DFT results

Calculations on F5MnRb2 in P4/mmm with PBEsol (remark: not the ground state) yield an energy of formation of -2.69 eV per atom.
With MACE-MPA-0 (machine-learned potential), we obtain for Ba3Bi2In2Sb2 in Cm an energy of formation of -0.69 eV per atom.
With PBEsol, we obtain for CdFrP in P4/nmm an energy of formation of -0.32 eV per atom.
Calculations on Au4Er in I4/m with PBEsol yield an energy of formation of -0.56 eV per atom.
With MACE-MPA-0 (machine-learned potential), we obtain for Cd2Mg6S3Te9Zn4 in Pm an energy of formation of -0.73 eV per atom.
Calculations on Cd5Mg2S5Se2 in Cm with PBEsol yield an energy of formation of -0.82 eV per atom.
With HSE06, we obtain for stannite Ag2CdGeSe4 an energy of formation of -0.41 eV per atom.
With SevenNet-0 (machine-learned potential), we obtain for MoTa5 in Cmmm an energy of formation of -0.11 eV per atom.
Calculations on MoPt5V4 in P4/mmm with vdW-DF3-opt2 (remark: doubtful: it includes the strain energy of another functional's geometry) yield an energy of formation of -0.51 eV per atom.
With HSE06, we obtain for Ag2Al4CuIr in P3m1 (remark: doubtful: it includes the strain energy of another functional's geometry) an energy of formation of -0.33 eV per atom.
With HSE06, we obtain for HfMg3N6Ti2 in C2/m an energy of formation of -1.46 eV per atom.
Calculations on a free-standing 2D crystal of BrF6HgP in P1 (1L) with rVV10 yield an energy of formation of -2.03 eV per atom.
With r2SCAN, we obtain for N4OSr8 in F-43m an energy of formation of -0.98 eV per atom.
Calculations on TaNi2Al in Fm-3m with r²SCAN+rVV10 yield an energy of formation of -0.47 eV per atom.
With LDA, we obtain for zinc metagermanate ilmenite (remark: doubtful: it includes the strain energy of another functional's geometry) an energy of formation of -1.93 eV per atom.
With optB88-vdW, we obtain for CoCu2GeO5 in C2/m (remark: doubtful: it includes the strain energy of another functional's geometry) an energy of formation of -1.02 eV per atom.
With r2SCAN, we obtain for Sr6Rh2Ag in P-31m an energy of formation of -0.17 eV per atom.
With r²SCAN+D3(BJ), we obtain for TiRhGe in P63/mmc an energy of formation of -0.81 eV per atom.
Calculations on Na2HgF4 in C2/m with SevenNet-0 (machine-learned potential) yield an energy of formation of -2.14 eV per atom.
With SCAN+rVV10, we obtain for Au4Ba3Sn2Sr in C2 (remark: doubtful: it includes the strain energy of another functional's geometry) an energy of formation of -0.87 eV per atom.
With r2SCAN, we obtain for CoMo3Ni2Si3 in Imm2 an energy of formation of 0.04 eV per atom.
With PET-OMat-S (machine-learned potential), we obtain for AlCoCu3Ta in R3m an energy of formation of -0.04 eV per atom.
Calculations on K4Pd2H6BrCl in Imm2 with LDA (remark: doubtful: it includes the strain energy of another functional's geometry) yield an energy of formation of -0.78 eV per atom.
Calculations on Co8Mn4PbSb3 in Pm-3m with SevenNet-0 (machine-learned potential) yield an energy of formation of -0.03 eV per atom.